Simulation summary

cubic AlN (100) slab model (rock salt, Fm-3m, 8 cation layers, no substrate), 2×2 slab model with a 32 Å² cross section, 2 H2O added to each of its two faces | r²SCAN+rVV10 (remark: not checked against measurements; it may have no barrier to the lower form; only metastable) | average bond length of 4-fold coordinated surface N 1.93 angstrom | average Bader charge on surface N atoms bonded to 4 cations -2.36 e | average bond length d_avg between surface NH2 and its 2 coordinating cations 1.90 angstrom | average Bader charge per surface NH2 group with 2 cation neighbors -0.85 e | average bond length of 4-fold coordinated surface O 1.94 angstrom | average Bader charge on surface O atoms bonded to 4 cations -1.72 e
a free-standing (111) film of 5 cation layers cut from monoclinic (P21/c) HfO2, with 1 × (3 O replaced by 2 N) on each face per 49 Å² cell | r²SCAN+rVV10 (remark: not checked against measurements) | mean N–cation bond length, N with CN = 4 (cations), inside the film 2.12 angstrom | mean Bader charge on N with 4 cation neighbors, film interior -1.69 e
β-Ga2O3 film (C2/m phase, (010) orientation, free-standing, 10 cation layers), 12.2 × 3.0 × 5.8 Å cell setting, each surface with 2 × (2 N in place of 3 O) per 69 Å² cell | r²SCAN+rVV10 (remark: not checked against measurements; it may have no barrier to the lower form; only metastable) | mean N–cation bond length, N with CN = 4 (cations), inside the film 1.93 angstrom | mean Bader charge on N with 4 cation neighbors, film interior -1.63 e